The reaction O-H* + Ru(EtCp)(NC4H4) → O-Ru(EtCp)* + pyrrole (Ru(EtCp)(NC4H4) = (ethylcyclopentadienyl)(pyrrolyl)ruthenium) at a full inhibitor layer of bis(dimethylamino)dimethylsilane (bound by SiMe2(NMe2)2 + H* → SiC4H12N* + C2H7N; 2.1 per nm²), less one molecule per cell, on amorphous SiO2 film surface with an areal OH density of 4.1/nm² (1.45 nm² cell, gas at 10 Pa) was studied in transition-state theory on rev-vdW-DF2//r2SCAN+rVV10 (remark: not checked against measurements; no saddle was found; one patch of a glass that a learned potential made; the products lie above the transition state; the reference layer relaxed to a lower form; the slab has a lower form; with estimated vibrations), where its log10 of the net rate per site in s⁻¹, ignoring competing reactions (150 °C) equals -9.5, its log10 of the net rate per site in s⁻¹, ignoring competing reactions (250 °C) equals -7.0 and its log10 of the net rate per site in s⁻¹, ignoring competing reactions (350 °C) equals -5.3.
Within transition-state theory on optB88-vdW//r2SCAN+rVV10, the reaction GeCl4 → GeCl3* + Cl* on amorphous Al2O3 film surface with an areal OH density of 7.2/nm² (1.11 nm² cell, gas at 10 Pa) (remark: r2SCAN+rVV10 missed its lab check on sticking probabilities; a lower path may exist; a product has no bond to the surface, and might desorb; includes a surface proton's move; one patch of a glass that a learned potential made; the product can fall back, so it assumes a further step that takes 1 s; the saddle may be that of another motion; the slab has a lower form; with estimated vibrations) is found to have a log10 of the net rate per site in s⁻¹, ignoring competing reactions (150 °C) of -1.2, a log10 of the net rate per site in s⁻¹, ignoring competing reactions (250 °C) of -3.3, a log10 of the net rate per site in s⁻¹, ignoring competing reactions (350 °C) of -5.0 and a log10 of the net rate per site in s⁻¹, ignoring competing reactions (450 °C) of -6.2.
Within transition-state theory on optB88-vdW//r2SCAN+rVV10, the reaction RuO4 → RuO3* + O* at a full inhibitor layer of benzotriazole (bound by benzotriazole → C6H5N3*; 1.9 per nm²) on Ru(0001) (clean surface) (1.57 nm² cell, gas at 10 Pa) (remark: not checked against measurements; from a constrained structure, not a true saddle; its electronic state is in doubt; with estimated vibrations) is found to have a log10 of the net rate per site in s⁻¹, ignoring competing reactions (150 °C) of 4.3, a log10 of the net rate per site in s⁻¹, ignoring competing reactions (250 °C) of 4.3 and a log10 of the net rate per site in s⁻¹, ignoring competing reactions (350 °C) of 4.2.
The reaction [C4H10O3P]* + MoO2Cl2 → Cl* + [C4H10O3P]MoO2Cl* at a full inhibitor layer of butylphosphonic acid (bound by BuPO3H2 → PC4H10O3* + ½ H2; 5.4 per nm²), less one molecule per cell, on Cu(111) (clean surface) (1.48 nm² cell, gas at 10 Pa) was studied in transition-state theory on r2SCAN+rVV10 (remark: not checked against measurements; from a constrained structure, not a true saddle; the product can fall back, so it assumes a further step that takes 1 s; the reference layer relaxed to a lower form; the top may be a constrained point on the way into the layer; with estimated vibrations), where its log10 of the net rate per site in s⁻¹, ignoring competing reactions (250 °C) equals -4.1, its log10 of the net rate per site in s⁻¹, ignoring competing reactions (400 °C) equals -6.2 and its log10 of the net rate per site in s⁻¹, ignoring competing reactions (550 °C) equals -7.5.
Within transition-state theory on rev-vdW-DF2//r2SCAN+rVV10, the reaction Ru(dmbd)(CO)3 → Ru(CO)3* + dmbd* (Ru(dmbd)(CO)3 = tricarbonyl(2,3-dimethylbutadiene)ruthenium) at a full inhibitor layer of pyridine (bound by pyridine → C5H4N* + ½ H2; 4.5 per nm²) on bare TiN(100) surface (1.78 nm² cell, gas at 10 Pa) (remark: not checked against measurements; from a constrained structure, not a true saddle; its electronic state is in doubt; the final products' energy is unknown; with estimated vibrations) is found to have a log10 of the net rate per site in s⁻¹, ignoring competing reactions (150 °C) of -73.2, a log10 of the net rate per site in s⁻¹, ignoring competing reactions (250 °C) of -59.9 and a log10 of the net rate per site in s⁻¹, ignoring competing reactions (350 °C) of -50.8.
Within transition-state theory on rev-vdW-DF2//r2SCAN+rVV10, the reaction [C2F3O2]* + HfCp(NMe2)3 → NMe2* + [C2F3O2]Hf(C5H5)(NMe2)2 (HfCp(NMe2)3 = (cyclopentadienyl)tris(dimethylamido)hafnium) at a full inhibitor layer of CF3COOH (bound by CF3COOH + NH2* → C2O2F3* + NH3; 3.4 per nm²), less one molecule per cell, on amorphous Si3N4 with 4.3 NH2 and 4.3 NH per 100 Å² of surface (1.16 nm² cell, gas at 10 Pa) (remark: not checked against measurements; a higher saddle may lie on the way; an unconfirmed saddle; its edge-sharing tetrahedra may be unusually reactive; one patch of a glass that a learned potential made; the slab has a lower form; with estimated vibrations) is found to have a log10 of the net rate per site in s⁻¹, ignoring competing reactions (150 °C) of -37.7, a log10 of the net rate per site in s⁻¹, ignoring competing reactions (250 °C) of -31.8 and a log10 of the net rate per site in s⁻¹, ignoring competing reactions (350 °C) of -27.7.
The reaction SiMe2(NMe2)2 → C6H17N2Si* + H* (by C-H scission; SiMe2(NMe2)2 = bis(dimethylamino)dimethylsilane) on W(110) (clean surface) (1.13 nm² cell, gas at 10 Pa) was studied in transition-state theory on r2SCAN+rVV10 (remark: this method missed its lab check on sticking probabilities; assumes that the H is carried off; with estimated vibrations), where its log10 of the net rate per site in s⁻¹, ignoring competing reactions (150 °C) equals 4.3, its log10 of the net rate per site in s⁻¹, ignoring competing reactions (250 °C) equals 4.3, its log10 of the net rate per site in s⁻¹, ignoring competing reactions (350 °C) equals 4.2 and its log10 of the net rate per site in s⁻¹, ignoring competing reactions (450 °C) equals 4.2.
Within transition-state theory on HSE06-D3(BJ)//r2SCAN+rVV10, the reaction O-H* + HfCp(NMe2)3 → O-Hf(C5H5)(NMe2)2* + HNMe2 (HfCp(NMe2)3 = (cyclopentadienyl)tris(dimethylamido)hafnium) at a full inhibitor layer of 1,3-dimethylimidazol-2-ylidene (bound by IMe + H* → C5H9N2*; 0.8 per nm²) on amorphous HfO2 with 6.7 OH per nm² (1.19 nm² cell, gas at 10 Pa) (remark: not checked against measurements; from a constrained structure, not a true saddle; one patch of a glass that a learned potential made; the rate leaves out the wait in a deeper state, so may be far too fast; the top may be a constrained point on the way into the layer; with estimated vibrations) is found to have a log10 of the net rate per site in s⁻¹, ignoring competing reactions (150 °C) of 3.7, a log10 of the net rate per site in s⁻¹, ignoring competing reactions (250 °C) of 1.8 and a log10 of the net rate per site in s⁻¹, ignoring competing reactions (350 °C) of 0.4.
Within transition-state theory on r2SCAN+rVV10, the reaction C6H6 → C6H5* + H* (by C-H scission) on Mo(110) (clean surface) (1.12 nm² cell, gas at 10 Pa) (remark: this method missed its lab check on sticking probabilities; assumes that the H is carried off) is found to have a log10 of the net rate per site in s⁻¹, ignoring competing reactions (150 °C) of 3.8, a log10 of the net rate per site in s⁻¹, ignoring competing reactions (250 °C) of 4.4, a log10 of the net rate per site in s⁻¹, ignoring competing reactions (350 °C) of 4.4 and a log10 of the net rate per site in s⁻¹, ignoring competing reactions (450 °C) of 4.3.
The reaction MoO2Cl2 → MoO2Cl* + Cl* at a full inhibitor layer of ethanol (bound by EtOH → C2H5O* + ½ H2; 5.4 per nm²), less one molecule per cell, on Co(0001) (clean surface) (1.47 nm² cell, gas at 10 Pa) was studied in transition-state theory on r2SCAN+rVV10 (remark: not checked against measurements; a higher saddle may lie on the way; the product can fall back, so it assumes a further step that takes 1 s; the reference layer relaxed to a lower form; with estimated vibrations), where its log10 of the net rate per site in s⁻¹, ignoring competing reactions (250 °C) equals -2.2, its log10 of the net rate per site in s⁻¹, ignoring competing reactions (400 °C) equals -1.7 and its log10 of the net rate per site in s⁻¹, ignoring competing reactions (550 °C) equals -1.4.
The reaction Hf(NMe2)4 → C8H23HfN4* + H* (by C-H scission; Hf(NMe2)4 = tetrakis(dimethylamido)hafnium) at a full inhibitor layer of (dimethylamino)trimethylsilane (bound by SiMe3(NMe2) → SiC3H9* + C2H6N*; 1.3 per nm²) on bare TiSi2(001) in the C54 phase (1.57 nm² cell, gas at 10 Pa) was studied in transition-state theory on rev-vdW-DF2//r2SCAN+rVV10 (remark: not checked against measurements; assumes that the H is carried off; the slab has a lower form; with estimated vibrations), where its log10 of the net rate per site in s⁻¹, ignoring competing reactions (150 °C) equals -12.1, its log10 of the net rate per site in s⁻¹, ignoring competing reactions (250 °C) equals -11.2 and its log10 of the net rate per site in s⁻¹, ignoring competing reactions (350 °C) equals -10.5.
The reaction AsH3 → AsH2* + H* (opening one of the surface's Si-Si bonds) on Si(110) covered by a monolayer of hydrogen (one atom bound to each uppermost Si) (1.25 nm² cell, gas at 10 Pa) was studied in transition-state theory on HSE06-D3(BJ)//r2SCAN+rVV10 (remark: r2SCAN+rVV10 missed its lab check on sticking probabilities; the product can fall back, so it assumes a further step that takes 1 s; with estimated vibrations), where its log10 of the net rate per site in s⁻¹, ignoring competing reactions (150 °C) equals -20.3, its log10 of the net rate per site in s⁻¹, ignoring competing reactions (250 °C) equals -16.1, its log10 of the net rate per site in s⁻¹, ignoring competing reactions (350 °C) equals -13.4 and its log10 of the net rate per site in s⁻¹, ignoring competing reactions (450 °C) equals -12.8.
The reaction MoOCl3* + H2 → MoHCl3(OH)* on MoOCl4-reacted AlN(0001) (N-H* → N-MoOCl3*, HCl byproduct) with an initial termination of NH2 on 3/4 and NH3 on 1/4 of the top Al sites (1.00 nm² cell, gas at 10 Pa) was studied in transition-state theory on rev-vdW-DF2//r2SCAN+rVV10 (remark: not checked against measurements; the polar slab has an unscreened field; the precursor's own reaction is doubtful; the product can fall back, so it assumes a further step that takes 1 s; the reference surface relaxed to a lower form; with estimated vibrations), where its log10 of the net rate per site in s⁻¹, ignoring competing reactions (150 °C) equals -20.7, its log10 of the net rate per site in s⁻¹, ignoring competing reactions (250 °C) equals -18.5, its log10 of the net rate per site in s⁻¹, ignoring competing reactions (350 °C) equals -17.4 and its log10 of the net rate per site in s⁻¹, ignoring competing reactions (450 °C) equals -16.6.
Within transition-state theory on optB88-vdW//r2SCAN+rVV10, the reaction O-H* + TiCl4 → O-TiCl3* + HCl on amorphous TiO2 with 4.1 OH per nm² (1.46 nm² cell, gas at 10 Pa) (remark: r2SCAN+rVV10 missed its lab check on sticking probabilities; a higher saddle may lie on the way; one patch of a glass that a learned potential made; the adsorbed molecule has a nearly broken bond) is found to have a log10 of the net rate per site in s⁻¹, ignoring competing reactions (150 °C) of 4.3, a log10 of the net rate per site in s⁻¹, ignoring competing reactions (250 °C) of 4.2, a log10 of the net rate per site in s⁻¹, ignoring competing reactions (350 °C) of 4.2 and a log10 of the net rate per site in s⁻¹, ignoring competing reactions (450 °C) of 4.2.
The reaction O-H* + MoCl5 → O-MoCl4* + HCl at a full inhibitor layer of 3-hexyne (bound by hexyne + H* → C6H11*; 2.7 per nm²), less one molecule per cell, on amorphous MoO3 with 4.1 × 10¹⁴ OH/cm² (model of Mo native oxide) (1.46 nm² cell, gas at 10 Pa) was studied in transition-state theory on r2SCAN+rVV10 (remark: not checked against measurements; from a constrained structure, not a true saddle; one patch of a glass that a learned potential made; the constraint may raise the top; the products lie above the transition state; with estimated vibrations), where its log10 of the net rate per site in s⁻¹, ignoring competing reactions (250 °C) equals 3.2, its log10 of the net rate per site in s⁻¹, ignoring competing reactions (400 °C) equals 2.4 and its log10 of the net rate per site in s⁻¹, ignoring competing reactions (550 °C) equals 1.9.